Computed values

Sr on Hf's site next to interstitial Li in monoclinic HfO2 (P21/c) (net spin 0 μB at charge +1 and 1 μB at charge 0) was studied in r2SCAN meta-GGA (remark: one charge is never the lowest (negative U); such energies were too low in their lab check), where its E_em for electron capture at q = +1 (vertical, if radiative) equals 0.15 eV. V2AlC (vanadium aluminum carbide) (P6_3/mmc) (MAX-phase structure under uniaxial tensile stress along [10-10], lateral and shear stresses relaxed to zero) was studied in r2SCAN meta-GGA (remark: not checked against measurements), where its critical engineering strain ε_c at peak tensile stress equals 27.5 %. Li_{Al}-Ti_{Al} in wurtzite aluminum nitride (charge +1, spin 1, about C1 symmetry, nucleus: Ti with 4 N at 1.84 to 1.94 Å, part of the defect, 5.0 Å from the atom with the most spin) was studied in r²SCAN on HSE06 geometries (remark: the ground state is unsure), where its spin density integrated over the atom's Voronoi cell equals 0.002 electrons. the reaction CuCl* → Cu* + Cl* on Al/Cu-terminated η2-CuAl(001) (axes b < c < a) was studied in harmonic transition-state theory on rev-vdW-DF2 (remark: this method missed its lab check on barriers), where its log10 k_f(200 °C) in s⁻¹ equals 8.0, its log10 k_f(300 °C) in s⁻¹ equals 8.8, its log10 k_f(400 °C) in s⁻¹ equals 9.3, its log₁₀(k_−1/s⁻¹), reverse step, per site with θ = 1 for each reacting adsorbate, T = 300 °C equals 10.3 and its log10 of the reaction probability per incident gas molecule at 300 °C equals 0.0. Within r²SCAN+rVV10, monoclinic (P21/c) Hf0.5Zr0.5O2 with La on 6.25% of the cation sites and H on 3.12% of the anion sites (stress-free, one quasi-random Hf15Zr15La2O62H2 cell) is found to have a lattice angle β of 98.5 deg and a V/N_cation of 35.16 Å^3. Within HSE06 on r²SCAN geometries, a Ga atom (neighbours O at 1.89, 1.91, 1.95, 1.98 and 1.99 Å; nearest metal Zn at 2.76 Å; 4.26 Å from the defect) at an O vacancy holding one H (charge 0; as H on metal; the missing O was bonded to 1 Ga and 3 Zn; nearest metals Ga at 2.0 Å, Zn at 2.0 Å, Zn at 2.3 Å, Zn at 2.4 Å and Ga at 3.6 Å) in amorphous Ga-Zn mixed oxide with a molar Ga-to-Zn ratio of 1:2 (remark: not checked against measurements; a learned potential made the glass; this method's Ga and In couplings were 30 to 70% too small in two measured radicals; the isotropic part lacks core polarization; this form is never the stable one in HSE06) is found to have an isotropic component of the ⁶⁹Ga hyperfine coupling tensor of 31.4 MHz, a smallest-magnitude principal value of the ⁶⁹Ga hyperfine tensor of 29.8 MHz, an intermediate-magnitude principal value of the ⁶⁹Ga hyperfine tensor of 30.1 MHz and a largest-magnitude principal value of the ⁶⁹Ga hyperfine tensor of 34.2 MHz. Ge–Si oxidation by H2SO5(aq) in SiGe modeled as the GeH2(OH)-SiH3 cluster (extra explicit H2O: 3, etchant: 1 M and preassociated, oxidation: multistep) was studied in B3LYP-D4/C-PCM (remark: this method missed its lab check; ωB97M-V's barriers for Ge and SiGe are far above those from measured etch rates), where its Gibbs energy change at 25 °C on going from the structure at the foot of the ωB97M-V barrier to the one at its top equals 72.5 kJ/mol. The band of the Pt-O stretch of O bonded to Mo and Pt (mixed with the skeletal bend at Mo bonded to Cl, two O and three Pt; one mode per cell) at the reacting site after the step MoO2Cl2 → MoO2Cl* + Cl* on pristine Pt(111) (computational cell 1.1 nm² in area) was studied in rev-vdW-DF2 (remark: such values missed their lab check in r2SCAN+rVV10; the product may have lower forms), where its wave number (harmonic) equals 336 cm^-1.